Simulation summary

| Crystal | Space group | System | Functional | Remark | Result |
|---|---|---|---|---|---|
| CrPd2Au6 | C2/m | (100) surface plane, 11.5 Å thick film | r2SCAN meta-GGA | not the ground state | net spin moment 0.48 μB/atom |
| CrIr3 | Pm-3m | - | MACE-MPA-0 (machine-learned potential) | - | K0 343 GPa |